DFT results

HSE06 on r2SCAN geometries predicts that a Ga atom (bonded to 4 O; to 5 O without the defect; 2.27 Å from the defect) at an O vacancy holding one H (charge +1; as H on metal; the missing O was bonded to 3 In and 1 Ga; nearest metals In at 2.2 Å, Ga at 2.3 Å, In at 2.3 Å, In at 2.7 Å and Ga at 3.6 Å) in amorphous InGaZnO4 (remark: such values missed their lab check; a learned potential made the glass) has a ⁷¹Ga C_Q of 3.7 MHz.